At the r²SCAN with HSE06 band edges level, crystalline NbYN2 on an a-Al2O3 substrate (remark: a learned potential made the glass; doubtful) shows a hole barrier of 5.135 eV. At the r²SCAN with hybrid band edges level, a-Ge0.8Sc0.2O1.9/4H-SiC (remark: a learned potential made the glass) shows a hole barrier of 3.24 eV. According to r²SCAN with hybrid band edges, a-Zn0.6Sc0.4O1.03N0.11/GaN (remark: a learned potential made the glass) has a hole barrier of 0.135 eV. According to r²SCAN with HSE06 band edges, crystalline CdSc on an a-HfO2 substrate (remark: a learned potential made the glass; doubtful) has a hole barrier of 4.50 eV. According to r²SCAN with HSE06 band edges, AlSi on an a-Al2O3 substrate (remark: a learned potential made the glass; doubtful) has a hole barrier of 4.522 eV. According to r²SCAN with HSE06 band edges, Zr3Fe on an a-HfO2 substrate (remark: a learned potential made the glass; doubtful) has a hole barrier of 4.368 eV. At the r²SCAN with HSE06 band edges level, Ba3Cr on an a-HfO2 substrate (remark: a learned potential made the glass; doubtful) shows a hole barrier of 4.627 eV. According to r²SCAN with HSE06 band edges, NbTl on amorphous HfSiO4 (remark: a learned potential made the glass; doubtful) has a hole barrier of 4.554 eV. According to r²SCAN with HSE06 band edges, crystalline Mo3Nb on an a-ZrO2 substrate, interfacial oxygen 2 nm⁻² (remark: a learned potential made the glass; doubtful) has a hole barrier of 3.939 eV. At the r²SCAN with HSE06 band edges level, PtW on an a-SiO2 substrate (remark: a learned potential made the glass; doubtful) shows a hole barrier of 4.538 eV. At the r²SCAN with HSE06 band edges level, crystalline Mo3ZrN4 on an a-HfO2 substrate, interfacial oxygen 7 nm⁻² (remark: a learned potential made the glass; doubtful) shows a hole barrier of 3.783 eV. At the r²SCAN with HSE06 band edges level, crystalline TiZrC2 on an a-Al2O3 substrate, interfacial oxygen 4.5 nm⁻² (remark: a learned potential made the glass; doubtful) shows a hole barrier of 4.61 eV. According to r²SCAN with HSE06 band edges, crystalline Pt on amorphous ZrO2 with 2 O/nm² between them (remark: a learned potential made the glass; doubtful) has a hole barrier of 2.256 eV. At the r²SCAN with HSE06 band edges level, largely disordered HfPt on an a-HfO2 substrate, interfacial oxygen 4.5 nm⁻² (remark: a learned potential made the glass; doubtful) shows a hole barrier of 4.312 eV. According to r²SCAN+rVV10 with HSE06 band edges, Ru (10-10)/Bi2Se3 monolayer (remark: the sheet didn't stay whole; this method failed a lab check: a barrier's change between two contacts, against spectra) has a hole barrier of 1.382 eV. According to r²SCAN with hybrid band edges, a-Si0.6Al0.4O1.1N0.47/GaN (remark: a learned potential made the glass) has a hole barrier of 0.347 eV.